Calculated properties

LaTaGe in P4/nmm, #129; HSE06; E_f: -0.62 eV atom⁻¹
BeCdGe2As4 in I-4, #82; rMGGAC; electron effective mass: 0.24 m_0
GaSb3N3As in P3m1, #156; HSE06; lowest zone-center optical phonon frequency (negative if imaginary): 14.02 1/cm
Ba2ZnAl7 in P-4m2, #115; HSE06; volume per atom: 23.3 Å³ per atom
ReAlSi in I4mm, #107; r²SCAN; E_f: -0.52 eV atom⁻¹
HfNbCr4 in F-43m, #216, +1.5% biaxial strain in the (110) plane; MACE-MPA-0 (machine-learned potential); lowest zone-center optical phonon frequency (negative if imaginary): 136.7 1/cm
Ni2CuIn3 in Cmmm, #65; PBEsol; E_f: -0.17 eV atom⁻¹
ordered Cd0.2Hg0.8S in I-4, #82; PBEsol; Hill-averaged shear modulus G_H: 15.97 GPa; modulus of elasticity (Hill average): 44.04 GPa; elastic tensor component C11: 77.51 GPa; elastic tensor component C12: 49.06 GPa; elastic tensor component C13: 54.86 GPa; elastic tensor component C33: 71.63 GPa